Simulation summary

## CoCdCaAs$_{2}$ (I$\bar{4}$m2)
PBE results
magnetic moment: 0.00 μB/atom

## Nb2MoCo9 (P63mc)
PBE results
magnetic moment: 0.86 μB/atom

## cubic V$_{2}$AlO$_{4}$
r2SCAN results
magnetic moment: 0.71 μB/atom

## AlMn$_{8}$Nb$_{3}$ (P3m1), -1% biaxial strain in the (0001) plane
PBE results
magnetic moment: 0.09 μB/atom

## CrScSr$_{3}$O$_{6}$ (R$\bar{3}$c)
PBE+U results
magnetic moment: 0.00 μB/atom

## Co2NiAl (C2/m)
PBE results
magnetic moment: 0.73 μB/atom

## Co$_{4}$EuBe$_{4}$ (P4$_{2}$/nmc)
PBE+U results
magnetic moment: 0.58 μB/atom

## Mn$_{6}$MgP$_{4}$ (Amm2)
PBE results
magnetic moment: 0.00 μB/atom